Calculated properties

[LAK on r2SCAN geometries] a-InZnO (In:Zn = 1:5), O atom (bonded to 4 Zn; 3.94 Å from the defect) at an O vacancy holding two H (charge 0; as two H on metals; the missing O was bonded to 2 In and 2 Zn; nearest metals Zn at 1.9 Å, In at 2.2 Å, In at 2.5 Å, Zn at 2.7 Å and Zn at 3.6 Å) (remark: such values missed their lab check; a learned potential made the glass): electric quadrupole coupling constant C_Q of the O-17 nucleus = -2.40 MHz
[LAK + Landauer transport] Ru at the Σ9 symmetric tilt GB in bcc W with boundary plane (114) and tilt axis [1-10], sitting substitutionally on W positions, solute excess counted as 2.35 solute atoms per nm² (remark: the same calculation in r2SCAN missed its lab check on pure metals' clean boundaries; may not be converged): solute contribution to the specific grain boundary resistance = 0.080 fΩ m², resistance-area product = 1.62 fΩ m², ⟨R⟩, average electron reflection probability = 55.4 %, Landauer conductance per unit area = 0.3416 ×10¹⁵ S/m²
[binary-encounter-Bethe (BEB) theory on G0W0 levels//ωB97X-D3(BJ)] gaseous ZrF4(NMe3), name: tetrafluoro(trimethylamine)zirconium (remark: not checked against measurements): total electron ionization cross section at 12 eV = 0.0753 Å², total electron ionization cross section at 15 eV = 0.625 Å², total electron ionization cross section at 20 eV = 4.13 Å², total electron ionization cross section at 30 eV = 10.1 Å², total electron ionization cross section at 50 eV = 16.2 Å², total electron ionization cross section at 70 eV = 18.3 Å²
[ωB97X-D3(BJ)] product complex for the gas-phase ligand-exchange reaction MoOF4 + TiCl4 → MoOClF3 + TiCl3F, total electron spin 0: entropy minus the summed entropies of the isolated reactants, all at 1 bar and 298 K = -159.1 J/(mol K), additional inter-reactant F–Ti bond distance = 2.23 angstrom, Mayer bond order of the extra fluorine–titanium bond connecting the two reactant fragments = 0.21, Σq_Hirshfeld (atoms of reactant 1) = -0.03 e